Calculated properties

formula & space group & system & functional & length of the most stretched Mo–P bond at 17.5% shear strain [Å] & length of the most stretched Mo–P bond at 21% shear strain [Å] \\
\hline
MoP & P-6m2, hexagonal & WC structure, sheared on the (0001) plane in the [2-1-10] direction, all other stresses zero & r2SCAN meta-GGA & 2.689 & 2.745 \\